According to DFT-r2SCAN, the potassium copper gold sulfide KCuAu2S2 (space group P2_1/m) has an electronic permittivity of 5.80, a lowest optical vibration of 25 cm⁻¹, a highest vibration at Γ, with the longitudinal shift of 408 cm⁻¹ and a frequency of K in step with its own copies of 72 cm⁻¹.